* Zn3S2Te (I-4m2, no. 119): PBEsol lowest q = 0 optical phonon frequency ν_opt (minus sign if imaginary) 58.68 cm^-1
* delafossite CuInO2 (R-3m), +3.6% shear strain between [11-20] and [1-100]: PBEsol lowest q = 0 optical phonon frequency ν_opt (minus sign if imaginary) 124.7 cm^-1
* InVO2 (R-3m), +1.5% shear strain between [0001] and [1-100]: PBEsol lowest q = 0 optical phonon frequency ν_opt (minus sign if imaginary) 51.62 cm^-1
* In5GaAs2Sb4 (C2, no. 5), +1.5% (001) biaxial strain: r2SCAN lowest q = 0 optical phonon frequency ν_opt (minus sign if imaginary) 44.41 cm^-1
* Sc-Ag-Ga compound Sc3AgGa2 (P4/mmm, no. 123): r2SCAN lowest q = 0 optical phonon frequency ν_opt (minus sign if imaginary) 85.47 cm^-1
* V6Mo (R-3), +1.5% biaxial strain in the (0001) plane: PBEsol lowest q = 0 optical phonon frequency ν_opt (minus sign if imaginary) 159.2 cm^-1
* Zn-Pt-Co-Ni compound Zn3Pt6CoNi2 (C2/m, no. 12), lattice fixed to that of Mg3Pt6CoNi2: MACE-MPA-0 (machine-learned potential) lowest q = 0 optical phonon frequency ν_opt (minus sign if imaginary) 33.40 cm^-1
* Mg-Hg-Sn compound Mg2HgSn (Fm-3m, no. 225): LDA lowest q = 0 optical phonon frequency ν_opt (minus sign if imaginary) 62.21 cm^-1
* Ti-Ir-Ga compound TiIr2Ga (Fm-3m, no. 225), lattice fixed to that of MnIr2Ga: r2SCAN (remark: doubtful) lowest q = 0 optical phonon frequency ν_opt (minus sign if imaginary) -35.22 cm^-1
* Na6OTe2 (P-3m1, no. 164): SevenNet-l3i5 (machine-learned potential) lowest q = 0 optical phonon frequency ν_opt (minus sign if imaginary) 52.66 cm^-1
* MgCdSi2As4 (I-4, no. 82), +2.4% uniaxial strain parallel to [110]: PBEsol lowest q = 0 optical phonon frequency ν_opt (minus sign if imaginary) 55.72 cm^-1
* silver cadmium oxide Ag2CdO4 (I4_1/a, no. 88): r2SCAN lowest q = 0 optical phonon frequency ν_opt (minus sign if imaginary) 93.68 cm^-1, lattice thermal conductivity (κxx + κyy + κzz)/3 at 300 K 6.543 W/m·K, in-plane (⊥ c) lattice thermal conductivity at 300 K 6.686 W/m·K, lattice thermal conductivity κL along c at 300 K 6.256 W/m·K, κl,avg (300 K, no isotope scattering) 6.600 W/m·K